DFT results

beta-Ga2O3, Cl-Zn pair (Cl_O–Zn_Ga), charge 0, on the O site with 3 Ga at 1.84 to 1.94 Å and the Ga site with 4 O at 1.84 to 1.87 Å
functional: DFT-r2SCAN
remark: such values missed their lab check, which had only other elements
initial-state Ga 2p binding-energy shift from the perfect crystal (mean over 2 atoms 3.1 Å from the defect's centre): 0.46 eV
initial-state Ga 2p binding-energy shift from the perfect crystal (one atom 4.2 Å from the defect's centre): 0.04 eV

GaN, Sc-N pair (Sc_Ga–N_i), charge -1
functional: DFT-r2SCAN
remark: such values missed their lab check, which had only other elements
initial-state Ga 2p binding-energy shift from the perfect crystal (one atom 2.4 Å from the defect's centre): -0.73 eV
initial-state Ga 2p binding-energy shift from the perfect crystal (one atom 2.6 Å from the defect's centre): -0.72 eV
initial-state Ga 2p binding-energy shift from the perfect crystal (one atom 2.8 Å from the defect's centre): -0.61 eV
initial-state Ga 2p binding-energy shift from the perfect crystal (one atom 3.0 Å from the defect's centre): -0.48 eV
initial-state Ga 2p binding-energy shift from the perfect crystal (one atom 3.9 Å from the defect's centre): -0.29 eV
initial-state Ga 2p binding-energy shift from the perfect crystal (one atom 4.1 Å from the defect's centre): -0.38 eV